Within binary-encounter-Bethe (BEB) theory on G0W0 levels//ωB97X-D3(BJ), gaseous AsOI (name: iodooxoarsenic) (remark: this method missed its lab check) is found to have a peak electron-impact total ionization cross section (TICS) of 10.5 Å².
Within binary-encounter-Bethe (BEB) theory on G0W0 levels//ωB97X-D3(BJ), gaseous W(PF3)2 (name: bis(trifluorophosphine)tungsten) (remark: not checked against measurements) is found to have a peak electron-impact total ionization cross section (TICS) of 19.3 Å² and an energy of the electron-impact ionisation cross-section maximum of 89 eV.
Within binary-encounter-Bethe (BEB) theory on Hartree-Fock orbitals with an ωB97M-V threshold, gaseous Mg(iPr)2 (name: diisopropylmagnesium) (remark: this method missed its lab check) is found to have a peak electron-impact total ionization cross section (TICS) of 20.2 Å².
Within binary-encounter-Bethe (BEB) theory on Hartree-Fock orbitals with an ωB97M-V threshold, gaseous InI (name: indium monoiodide) (remark: this method missed its lab check) is found to have a peak electron-impact total ionization cross section (TICS) of 10.1 Å².
gaseous Co(CO)(NO)(py) (name: carbonyl(nitrosyl)(pyridine)cobalt) was studied in binary-encounter-Bethe (BEB) theory on Hartree-Fock orbitals with an ωB97M-V threshold (remark: not checked against measurements; its ionization threshold is unsure; spin-contaminated), where its peak electron-impact total ionization cross section (TICS) equals 19.1 Å² and its energy of the electron-impact ionisation cross-section maximum equals 92 eV.
gaseous GeCl3(O2CH) (name: trichloro(formato)germane) was studied in binary-encounter-Bethe (BEB) theory on Hartree-Fock orbitals with an ωB97M-V threshold (remark: this method missed its lab check), where its peak electron-impact total ionization cross section (TICS) equals 15.2 Å².
Within binary-encounter-Bethe (BEB) theory on G0W0 levels//ωB97X-D3(BJ), gaseous BF3(OH2) (name: aquatrifluoroboron) (remark: this method missed its lab check) is found to have a peak electron-impact total ionization cross section (TICS) of 7.36 Å².
gaseous CrOF2 (name: difluorooxochromium) was studied in binary-encounter-Bethe (BEB) theory on G0W0 levels//ωB97X-D3(BJ) (remark: not checked against measurements), where its peak electron-impact total ionization cross section (TICS) equals 7.10 Å² and its energy of the electron-impact ionisation cross-section maximum equals 114 eV.